Computed values

hybrid DFT (HSE06) run on 2H-aluminium nitride, defect pair of a substitutional Ti impurity at the Al site and a substitutional Sc impurity at the Al site (Ti(Al)–Sc(Al)), charge 0, spin 1/2, about Cs symmetry, nucleus: Al with 4 N at 1.87 to 1.89 Å, 3.23 Å from the atom with the most spin, mean of 2 alike (remark: the isotropic part lacks core polarization) finished: principal ²⁷Al hyperfine coupling of smallest magnitude = 2.65 MHz, principal ²⁷Al hyperfine coupling of second-largest magnitude = 3.40 MHz, principal ²⁷Al hyperfine coupling of largest magnitude = 4.72 MHz